Calculated properties

Mo(110), with half a layer of O in threefold hollows (2×1), surface Mo atom (bonded to H, O and 10 Mo; 1.1 Å below the adsorbate-free surface's top heavy atom) beside intact adsorbed GeH4, coverage 0.89 per nm² by r2SCAN ΔSCF on r2SCAN+rVV10 geometries (remark: its lab check passed, but had no case like this; at best metastable, as a reacted form is lower) => Fermi-referenced Mo 3d5/2 XPS binding energy calibrated to a single measured peak 228.05 eV, E_B(Mo 3d5/2) − E_B(substrate Mo 3d5/2) 0.15 eV, initial-state contribution to the substrate-referenced molybdenum 3d5/2 binding-energy shift 0.29 eV, Mo 3d5/2 XPS shift due to final-state effects, measured from the substrate's own peak -0.14 eV
aqueous conversion of [Sn(C6H5N3)(OH)(H2O)2]⁺ (distorted seesaw, singlet, ligand bound by 1 ring N, protonated at ring N) to [Sn(C6H5N3)(OH)(H2O)]⁺ (trigonal pyramidal, singlet, ligand bound by 1 ring N, protonated at ring N), balanced by liquid water; ligand, in any protonation state: benzotriazole by ωB97M-V/SMD//B3LYP-D4 with no outer waters (remark: not checked against measurements) => ΔG°(25 °C) -11.8 kJ mol⁻¹
B11 CuTi, r2SCAN structure by PBEsol => Fermi velocity averaged over the Fermi surface 4.14 ×10⁵ m/s
perovskite SrZrO3, stress-free, space group Pnma, pseudocubic axes a ≤ b ≤ c, single domain at 0 K and fixed strain by PBEsol (remark: not checked against measurements) => a-axis relative permittivity between −1 and +1 MV/cm 39.4, electric-field-induced polarisation in the a direction at 1 MV/cm 3.40 μC/cm2, volumetric energy density on charging to 1 MV cm⁻¹ along a 1.69 J/cm³
Al-site Ag at the [1-10] symmetric tilt Σ3 (112) grain boundary in CsCl-type NiAl, one solute atom per 0.80 nm² by RPBE (remark: not checked against measurements) => effect of solute on work of separation, per solute atom, Rice-Wang (positive = cohesion-enhancing, negative = embrittling), ground-state solute site on either fracture surface -0.59 eV
tetragonal HfO2 in P42/nmc with Ce on 6.25% of cation sites, dopants filling adjacent cation planes in sequence, normal to b of the polar phase, stress-free, Hf30Ce2O64 cell by LDA (remark: the same calculation in r2SCAN+rVV10 missed its lab check; functionals disagree widely) => mean strain-clamped static permittivity, electronic plus ionic 51.9, ε_min^S (static, smallest principal value) 19.9, intermediate principal static dielectric constant at constant strain 66.1, highest principal static relative permittivity at constant strain 69.8
bare Ru(0001) surface, reaction Ru(tmm)(CO)3 → Ru(tmm)(CO)2* + CO* (Ru(tmm)(CO)3 = tricarbonyl(trimethylenemethane)ruthenium) at a full inhibitor layer of 1,2,4-triazole (bound by triazole → C2H3N3*; 3.8 per nm²), less one molecule per cell,, 1.57 nm² cell, gas at 10 Pa by transition-state theory on rev-vdW-DF2//r2SCAN+rVV10 (remark: not checked against measurements; from a constrained structure, not a true saddle; the inhibitors move aside, over an unknown barrier; the top may be a constrained point on the way into the layer; with estimated vibrations) => log10[k(250 °C)/s⁻¹] for the adsorbed precursor state reacting 11.4
non-crystalline HfO2 with 6.7 surface OH groups per square nanometer, (cyclopentadienyl)tris(dimethylamido)hafnium adsorbed on a full inhibitor layer of acetylacetone (enol) (bound by Hacac + OH* → C5H7O2* + H2O; 3.3 per nm²), less one molecule per cell,, 1.19 nm² cell, gas at 10 Pa by transition-state theory on ωB97M-V//r2SCAN+rVV10 (remark: not checked against measurements; one patch of a glass that a learned potential made; with estimated vibrations) => log10 θ_eq of the intact molecule at 250 °C, neglecting reactions -8.1
on Co(0001), the step Co(CH3C(O)CHC(CH2)O)(a) → Co(a) + CH3C(O)CHC(CH2)O(a) by r2SCAN+rVV10//rev-vdW-DF2 (remark: the same calculation in rev-vdW-DF2 missed its lab check; the top lies below the separated reactants or products) => activation energy (E_a) relative to the adsorbed reactant state 0.36 eV
RhCl(CO)2* → RhCl(CO)* + CO* on CH3/Rh(111) (CH3 precoverage = 6.0 nm⁻²), 1.01 nm² cell by rev-vdW-DF2 (remark: the barrier may be too high, as the path starts above the reactants' lowest state; the layer rearranges into a higher form than its reference, and a lower one may exist; the search may have missed a lower arrangement of the layer) => transition-state Rh–C bond length for the bond being broken 2.45 Å, absolute value of the transition-state imaginary frequency, frozen slab 153 cm^-1, q_Bader(ads) at the TS -0.73 e, ZPE difference between transition state and initial state -0.04 eV
AlClF2(ads) → AlClF(ads) + F(ads) on IrAl(110) with mixed Al/Ir termination by harmonic transition-state theory on rev-vdW-DF2 (remark: this method missed its lab check on barriers) => lg(k_fwd/s⁻¹) at 200 °C 5.4, lg(k_fwd/s⁻¹) at 300 °C 6.8, lg(k_fwd/s⁻¹) at 400 °C 7.7, log10 k_b (s⁻¹ per site, unit coverages) at 300 °C 11.6, log10 of the reactive sticking probability at 300 °C 0.0
atomic N adsorbed on fluorinated β-Ga2O3(010), with 2.9 terminal F and 8.7 bridging F per nm², coverage 0.73 per nm² by HSE06-D3//r2SCAN+rVV10 (remark: not checked against measurements; the surface is metastable, as it has a lower form; a bond of the surface opens) => adsorption energy (negative if bound) -1.20 eV, adsorption energy using one-half the total energy of free N2 as the zero 3.70 eV